Q: What does MACE-MPA-0 (machine-learned potential) give for Zn3CdSe8 (R-3)?
A: The Hill-averaged shear modulus GH is 21.25 GPa, the VRH Young's modulus is 56.46 GPa, the frequency of the highest optical mode at Γ in the computed cell is 252.7 cm-1, the excess enthalpy over a mechanical mixture of Pa-3 CdSe2 and Pa-3 ZnSe2 is 4.945 meV/atom, the Hill-averaged Poisson ratio is 0.328 and the longitudinal wave speed cL in a polycrystal is 3.821 km s⁻¹.

Q: What does r²SCAN+D3(BJ)-ATM give for a neutral gallium antisite on the indium site (site 3 of 5) in Ga3In5N8 (Pm) (32-atom supercell, elemental reference states)?
A: The energy of formation is -0.71 eV.

Q: What does r²SCAN+rVV10 give for the (10-10) surface of AlTi2 (P63/mmc) (film 11.7 angstroms in thickness)?
A: The calculated bandgap energy is 0.00 eV.

Task: estimate the LDA result for silicon substituting for aluminum (next to 2 Al, 4 B and 8 Fe) in Al3Fe4B2 (P4/mmm) (substitution level 1/12).
Answer: substitution energy 0.00 eV

Q: What does mBEEF give for PtPdNb3Ta3 (R3) (remark: doubtful: it includes the strain energy of another functional's geometry)?
A: The excess enthalpy over a mechanical mixture of R32 Ta3Nb3Pt2 and R32 Ta3Nb3Pd2 is -2.239 meV/atom.

Task: estimate the r2SCAN result for bismuth substituting for hafnium in Pt2HfS6 (R-3) (substitution level 1/4) (remark: doubtful: the moment doesn't fit the electron count, so bands are partly filled on this k-mesh).
Answer: M_tot per cell 0.789 Bohr magnetons and maximum site-projected spin moment 0.072 Bohr magnetons

Q: What does MACE-MPA-0 (machine-learned potential) give for RhMn4La2B4 (Fmmm)?
A: The compression modulus is 124 GPa.

Task: estimate the r2SCAN result for AlGaMg6 (P4/mmm).
Answer: a-axis lattice constant 4.361 Å and c-axis length 8.584 Å

Task: estimate the rev-vdW-DF2 result for the (100) surface of MoPt2 (Immm) (9.6 Å film).
Answer: average DOS within approximately ±0.2 eV of the Fermi level 0.652 states/eV per atom

Q: What does mBEEF give for a neutral vacancy on the silicon sublattice (site 7 of 7) in Si7Ge3Sn4 (P1) (28-atom supercell, elemental reference states) (remark: doubtful: it includes the strain energy of another functional's geometry)?
A: The energy of formation is 0.96 eV.

Task: estimate the r2SCAN result for In2Ba3P4 (C2/m).
Answer: V/N 30.0 Å³ per atom

Q: What does HISS give for the (110) surface of Bi2In3Ca (C2/c) (film 11.2 angstroms in thickness)?
A: The work function is 4.32 eV.